Substitutional Zn on the Al site at the Al-core 30° Shockley partial in cubic AlSb [F-43m, cubic] (Burgers vector 1/6⟨112⟩, line along ⟨110⟩, glide plane (111), core structure: glide set, with its core atoms paired along the line, one defect per 17.5 Å of line) was studied in r2SCAN meta-GGA, where its distance from Zn to its nearest atom (at the core, charge -1) equals 2.66 Å, its Löwdin charge of Zn (at the core, charge -1) equals 1.16 e, its distance of its best site from the core's centre (charge -1) equals 3.8 Å and its excess Voronoi volume of its best site in the clean core (charge -1) equals 4.5 %.